| Compound | Symmetry | System | Functional | Remark | Result | expt. |
|---|---|---|---|---|---|---|
| RbHgSbSe3 | P21/c | (001)-oriented surface, film thickness 12.6 Å | HSE | - | calculated Eg (direct) 2.048 eV | - |
| Hf2Zr2S5Se3 | P3m1 | neutral interstitial lithium (Li_i), 36-site supercell, all Δμ = 0 relative to the elemental phases | rVV10 | - | E_f -1.58 eV | - |
| La2Cu4Ga3Sn | C222 | - | GGA-PBEsol | - | DOS within ~0.4 eV of EF 0.548 states/eV per atom | - |
| AgCd2BSe4 | I-4 | - | PET-MAD-S 1.6 (machine-learned potential) | - | B0 60 GPa | - |
| WMo2VTe8 | P1 | neutral tellurium antisite on the molybdenum site (Te_Mo) (site 1 of 2), 24-site supercell, all Δμ = 0 relative to the elemental phases | rVV10 | doubtful: it relaxed to a cell whose proportions differ from the given one's by over 8% | E_f 2.91 eV | - |
| Y8C3N | R-3m | neutral Y vacancy (next to 2 C and 1 N), 24-atom cell | r²SCAN | - | average outward breathing displacement of the defect's nearest neighbours 0.210 angstrom; maximum host-atom displacement 0.234 angstrom | - |
| HfTaNb | I4mm | - | HSE | - | DOS within ~0.2 eV of EF 1.066 states/eV per atom; average electron speed at the Fermi level 4.532 10⁵ m/s | - |
| Zr3TiFe2As3 | Amm2 | - | PET-OMat-S (machine-learned potential) | - | speed of sound (shear waves, polycrystal) 3.198 km/s; Debye characteristic temperature from elastic data 416.4 K | - |
| YTi2Co3 | P4/mmm | (110) surface, 10.5 Å film | BEEF-vdW | - | work function 3.75 eV | - |
| Ta5Ru6Cu | Immm | neutral interstitial hydrogen (H_i), periodic cell with 24 atoms | r²SCAN | - | DOS within ~0.4 eV of EF 0.527 states/eV per atom | - |
| ZrPd3 | I4/mmm | neutral zirconium antisite on the palladium site (Zr_Pd) (site 2 of 2), 32-atom simulation cell, Zr-rich chemical potentials | DFT-LDA | doubtful: it includes the strain energy of another functional's geometry | E_f -0.66 eV | - |
| Ni7Ge2Si | I4/mmm | (100) surface, 5.4 Å film | GGA-PBEsol | - | DOS within ~0.2 eV of EF 0.654 states/eV per atom | - |
| IrAg8 | I4/mmm | neutral silver vacancy (V_Ag) (next to 10 Ag and 2 Ir), periodic cell with 27 atoms | GGA-PBEsol | - | DOS within ~0.4 eV of EF 0.505 states/eV per atom | - |
| VSnS2Se2 | P2/m | - | r²SCAN+D3(BJ) | - | calculated VBM–CBM gap 0.00 eV | - |
| CdHg4Se4Te | I-4m2 | (100)-oriented surface, film thickness 6.6 Å | r²SCAN | - | surface energy σ 0.23 J m-2 | - |
| Mg3PdZn | - | (110) film, about 9 Å thick (on the ordered crystal's own axes), with Al for the outermost Mg | HSE | - | work function 3.90 eV | - |
| TaAu5 | P-62m | - | GGA-PBEsol | - | B0 197 GPa | - |
| cotunnite HfO2 | Pnma | tin at the hafnium position (Sn_Hf), substituted fraction x = 1/8 | HISS | - | calculated widest DOS gap near the Fermi level EF 5.410 eV; calculated energy separation between the highest filled and lowest empty states 5.410 eV | undoped HfO2 (monoclinic, P21/c): band gap 5.7 eV |
| VNi2Si3 | R3m | neutral silicon antisite on the nickel site (Si_Ni) (next to 5 Si and 3 V), 24-site supercell, all Δμ = 0 relative to the elemental phases | r²SCAN | - | E_f 2.01 eV | - |
| HfZr2TiO8 | Imm2 | (010)-oriented surface, film thickness 10.1 Å | HSE | doubtful: a label or description may not fit the structure that was computed | ionization potential 8.23 eV | - |
| Pd3Cu3In2 | Pmmm | cadmium at the palladium position (Cd_Pd) (site 2 of 3), substituted fraction x = 1/12 | SevenNet-l3i5 (machine-learned potential) | - | ΔE_sub 1.09 eV | - |
| scheelite-type BaWO4 | - | bismuth at the tungsten position (Bi_W), substituted fraction x = 1/4 | GGA-PBEsol | - | ΔE_sub 8.78 eV | - |
| CsVS3 | - | (100)-cut slab, ~10 Å thick, indexed on the ordered crystal's axes | r²SCAN | doubtful | ionization potential 4.16 eV | - |
| Sr2Au6AgZn | C2/m | neutral gold vacancy (V_Au) (site 1 of 2), periodic cell with 30 atoms | TASK | - | DOS within ~0.4 eV of EF 0.314 states/eV per atom | - |